Calculated properties

Calculations on PtCu (Cmmm, no. 65) with DFT-PBEsol yield a volume of 13.3 Å³ per atom.

With DFT-HSE06, we obtain for Sc3Au4 (I4/mmm, no. 139) a volume of 19.5 Å³ per atom.